Task: estimate the LDA result for MnCo3Ga4 (space group P4/mmm).
Answer: volume 11.5 Å³ per atom

Task: estimate the r2SCAN result for Cu2InAlS2TeSe (space group P1) (superlattice, 2/2 stacking).
Answer: ρ 4.958 g/cc, mean nearest-neighbour (NN) spacing 2.367 Å, cell parameter a 5.656 Å, b-axis lattice constant 5.663 Å, c 11.29 Å and average distance from Se to its 4 nearest neighbors 2.496 Å